DFT results

Zr5Si2Bi [I4/mcm] by r2SCAN meta-GGA => ratio of absorption cross-section to particle volume for a small sphere suspended in water at wavelengths of 400 to 700 nm 15 μm²/μm³, ratio of absorption cross-section to particle volume for a small sphere suspended in water at wavelengths of 700 to 1350 nm 6.5 μm²/μm³
Ba3Cu2Sb4 [C2/m] by r2SCAN+rVV10 => average partial charge on barium by Bader partitioning 1.31 e, average partial charge on copper by Bader partitioning -0.21 e, average partial charge on antimony by Bader partitioning -0.87 e